We ran HSE06 ΔSCF on r2SCAN+rVV10 geometries on a Hf atom (bonded to 4 N, and to O and N of the surface) of intact adsorbed Hf(NMe2)4 on aminated m-HfO2(001) with 3.8 bridging NH2/nm² and 3.8 bridging OH/nm² (coverage = 0.95/nm2) (remark: its lab check passed, but had no case like this; the surface is metastable, as it has a lower form; its calibration, in a metal, may not carry over; at best metastable, as a reacted form is lower; less sure for a transition metal in a compound) and found that its Hf 4f7/2 BE (vs. E_vac of the adsorbate-free surface, one-point calibration to experiment) is 19.90 eV.